The complex formed by an interstitial F atom and Nb incorporated on the Zr sublattice in m-zirconium dioxide (charge +1, spin 1/2, about C1 symmetry, nucleus: Nb with 7 O at 1.91 to 2.33 Å, part of the defect, 3.91 Å from the atom with the most spin) was studied in r2SCAN on HSE06 geometries (remark: not checked against measurements; a lower, rearranged state exists), where its ⁹³Nb quadrupolar coupling constant (C<sub>Q</sub>) equals -79.3 MHz.
The complex formed by Zn incorporated on the Sn sublattice and Nb incorporated on the Sn sublattice in rutile tin dioxide (charge 0, spin 1/2, about Cs symmetry, nucleus: Nb with 6 O at 1.84 to 2.10 Å, part of the defect, 4.91 Å from the atom with the most spin) was studied in HSE (remark: not checked against measurements), where its ⁹³Nb quadrupolar coupling constant (C<sub>Q</sub>) equals -31.1 MHz and its quadrupole asymmetry parameter equals 0.78.